Calculated properties

1. ZrF₄ + HI → ZrF₃I + HF (gas-phase protonolysis): r²SCAN-D4//ωB97X-D3(BJ) (remark: the same calculation in ωB97M-V missed its lab check on transition metals' reaction enthalpies) ΔH of reaction at 298 K 41.1 kJ mol⁻¹
2. PtSi in Pnma, N substituting for Si in an off-center position: LAK + defect scattering theory (remark: not checked against measurements; the crystal distorts easily, so it may depend on the cell; a host atom left its site as it relaxed; may depend on the cell's size) isotropic average of the dilute-limit defect resistivity per at.% 55.6 μΩ cm per at.%
3. free pair of neutral oxygen and chromium atoms, lowest state found, referenced to the free atoms: scalar-relativistic MP2 (remark: not checked against measurements) energy relative to the separated atoms at R = 0.4 Å 815.6 eV, energy relative to the separated atoms at R = 0.45 Å 590.7 eV, energy relative to the separated atoms at R = 0.5 Å 425.4 eV, energy relative to the separated atoms at R = 0.6 Å 218.5 eV, energy relative to the separated atoms at R = 0.7 Å 115.5 eV, energy relative to the separated atoms at R = 0.8 Å 62.72 eV
4. isolated slab with 4 metal-atom layers built from bulk P21/c HfO₂ in the (010) orientation, nothing adsorbed on either face: r²SCAN on r²SCAN+rVV10 geometries (remark: not checked against measurements; it may have no barrier to the lower form; only metastable) surface energy σ (mean of both faces) 2.2 J/m², ΔE_tot w.r.t. the bulk P21/c phase 901.8 meV per cation, abs(E_vac(top face) − E_vac(bottom face)) 0.01 eV
5. bare Co(0001) slab, surface Co atom (bonded to 9 Co, and to Cl and Mo of the adsorbate; 0.3 Å above the adsorbate-free surface's top heavy atom) beside the adsorbed product of the step MoO2Cl* → MoO2* + Cl* (earlier: MoO2Cl2 dissociates at its bond to Cl), areal coverage of 1.19 per square nanometer: r²SCAN ΔSCF on r²SCAN+rVV10 geometries (remark: its lab check passed, but had no case like this; the product may have lower forms; about the mean of a spin-split line) Co 2p3/2 chemical shift referenced to the substrate's own Co 2p3/2 line -0.13 eV, initial-state component of the Co 2p3/2 binding energy shift with respect to the substrate line -0.11 eV, final-state relaxation term in BE(Co 2p3/2) − BE(substrate Co 2p3/2) -0.02 eV
6. reaction Mo(CH2CHCH2)Cp(CO)2* → Mo(CH2CHCH2)(CO)2* + (Cp)* on Mo(110): rev-vdW-DF2 (remark: this method puts whole depositions too far uphill) ΔrE for separately adsorbed species -0.56 eV
7. CoCl₂ (101̄4) surface, reaction Co* + Cl* + HNMe2(g) → Co(NMe2)* + HCl(g) at a top Co atom (originally bonded to 5 Cl), 1.49 nm² surface cell: r²SCAN+rVV10 (remark: not checked against measurements) reaction energy of ligand uptake 0.62 eV
8. clean (100) surface of TiN, reaction [C4H9S]* + Ru(tmm)(CO)3 → [C4H9S]Ru(tmm)(CO)2* + CO (Ru(tmm)(CO)3 = tricarbonyl(trimethylenemethane)ruthenium) at a full inhibitor layer of butanethiol (bound by BuSH → C4H9S* + ½ H2; 5.6 per nm²), less one molecule per cell,, 1.78 nm² supercell: r²SCAN+rVV10 (remark: not checked against measurements; from a constrained structure, not a true saddle; the reference layer relaxed to a lower form) transition-state level, with the zero of energy at the separated reactants 2.78 eV, energy barrier with respect to the adsorbed state 3.23 eV
9. Cu(111) (clean surface), HfCl4 adsorbed on a full inhibitor layer of pyridine (bound by pyridine → C5H4N* + ½ H2; 4.7 per nm²), 1.48 nm² slab cell, gas phase at 10 Pa: transition-state theory on optB88-vdW//r²SCAN+rVV10 (remark: not checked against measurements; with estimated vibrations) log10(equilibrium coverage) of the molecularly adsorbed species at 250 °C, as a fraction of sites and with reactions neglected -8.7
10. reduced-density amorphous InGaZnO₄ (ρ = 5.24 g cm⁻³), Zn atom (bonded to 4 O at 1.88 to 2.10 Å), defect-free, melt-quenched sample 8: DFT-r2SCAN (remark: such values missed their lab check; a learned potential made the glass) C_Q(⁶⁷Zn) 26.8 MHz, asymmetry parameter η of the electric field gradient tensor 0.64
11. the second intermediate in the aqueous cleavage of the In-As bond of InCl2(H2O)-AsH2 (a cluster model of InAs) by HCl, 3 further explicit waters, etchant at 1 mol/L, its parts already together, a path on which the metal first binds the new group; at this point: with the bond whole and a new group other than water on the metal: ωB97M-V/SMD//B3LYP-D4 In(central)–As(leaving) Wiberg index 0.49, IAO-derived charge of the indium center 1.09 e, IAO partial charge of the leaving arsenic atom 0.29 e
12. amorphous indium zinc oxide with an atomic In:Zn ratio of 1:3, In atom (neighbours O at 2.16, 2.18, 2.19, 2.20, 2.24 and 2.45 Å; nearest metal Zn at 2.96 Å; 4.02 Å from the defect) at an O vacancy (charge +1; the missing O was bonded to 1 In and 3 Zn; nearest metals Zn at 1.6 Å, In at 2.1 Å, Zn at 2.1 Å, Zn at 2.5 Å and Zn at 3.1 Å): DFT-r2SCAN (remark: not checked against measurements; a learned potential made the glass; it may ionize in a larger cell; this method's Ga and In couplings were 30 to 70% too small in two measured radicals; the isotropic part lacks core polarization; this form is never the stable one in HSE06) ¹¹⁵In isotropic hyperfine coupling constant 122 MHz, smallest-magnitude eigenvalue of the In-115 hyperfine matrix 121 MHz, second-strongest principal hyperfine coupling to the indium-115 nucleus 121 MHz, principal value of A(¹¹⁵In) with the largest magnitude 122 MHz
13. V_O in a-In-Ga-Zn-O (In:Ga:Zn = 2:1:2), mean over samples: HSE06 + transition-state theory with r²SCAN prefactors (remark: a learned potential made the glass; not checked against measurements) lg(D / cm² s⁻¹) at 100 °C, Fermi level at EC, with trapping at charge 0 -20.6, lg(D / cm² s⁻¹) at 200 °C, Fermi level at EC, with trapping at charge 0 -16.6, lg(D / cm² s⁻¹) at 300 °C, Fermi level at EC, with trapping at charge 0 -14.0, lg(D / cm² s⁻¹) at 400 °C, Fermi level at EC, with trapping at charge 0 -12.2
14. CH₃C(CH₂)NC(CH₃)NC(CH₂)CH₃(ads) → CH₃C(CH₂)NC(CH₃)NC(CH₂)CH₂(ads) + H(ads) on Ni-terminated δ-Ni₂Si(100) (axes b < a < c): harmonic transition-state theory on optB88-vdW//rev-vdW-DF2 (remark: the same calculation in rev-vdW-DF2 missed its lab check on barriers) log10 of the forward rate constant in s⁻¹ at 200 °C 4.5, log10 of the forward rate constant in s⁻¹ at 300 °C 5.9, log10 of the forward rate constant in s⁻¹ at 400 °C 6.9, log10 of the reverse rate constant in s⁻¹ at 300 °C, per site at unit coverages 8.0
15. AlClF2 adsorbed on Al/Ir-terminated IrAl(110): detailed balance with unit sticking on optB88-vdW//rev-vdW-DF2 (remark: the same calculation in rev-vdW-DF2 missed its lab check on binding energies) log10(kd/s⁻¹) for desorption at 200 °C -6.3, log10(kd/s⁻¹) for desorption at 300 °C -2.2, log10(kd/s⁻¹) for desorption at 400 °C 0.7
16. gaseous RuF, name: ruthenium monofluoride: B2GP-PLYP-D3(BJ)//ωB97X-D3(BJ) (remark: not checked against measurements; includes a large, rough spin-orbit shift) vertical ionisation energy (VIE) 8.31 eV, adiabatic ionization energy 8.21 eV, adiabatic electron affinity (EA_a) 1.32 eV